compound  space group  method  calculated bandgap energy [eV]
La3O4(NO3)  Cmmm  HSE06 hybrid DFT  3.4
La4W6O23F  P-1  HSE06 hybrid DFT  2.9
SSe₈  C2  HSE06 hybrid DFT  1.7
La₂O₆  R-3c  HSE06 hybrid DFT  5.7
Na₅S₆SbSe₂W  P2  HSE06 hybrid DFT  2.5
GaLiNb₂O₄  P6₃/mmc  r2SCAN meta-GGA  0.0
MgNiO₁₀SnTi₃  P-1  HSE06 hybrid DFT  3.9
B₈CdO₁₄Sr  Pm  r2SCAN meta-GGA  4.0